Computed values

SiMe3(OH) adsorbed on Ir(111), with a quarter layer of O in fcc hollows (2×2), coverage 0.98 per nm², intact by rev-vdW-DF2 → min. d(O–Ir), adsorbate O to surface Ir 2.22 Å